(110) Al₂PAs surface (Pmn2₁), d_slab = 6.8 Å / HSE06@PBE / calculated band gap: 2.5 eV